According to r2SCAN meta-GGA, Er3 Fe1 Ge3 (Cmcm, no. 63) has a net magnetic moment excluding 4f moments of 2.55 μB per formula unit, a magnetization μ₀M without 4f moments of 0.21 T and a percentage spin polarisation at EF without 4f moments of 31.